1. A-La$_{2}$O$_{3}$, nearest-neighbor $\mathrm{Ge_{La}}$–$\mathrm{v_{La}}$ pair, charge -1, spin 1/2, about C1 symmetry, nucleus: La with 7 O at 2.35 to 2.69 Å, 2.69 Å from the atom with the most spin: HSE06 (remark: this charge is never the stable one; the isotropic part lacks core polarization) isotropic hyperfine constant a$_{iso}$ of ¹³⁹La -12.8 MHz, b(¹³⁹La) (A∥ = a$_{iso}$ + 2b) -1.44 MHz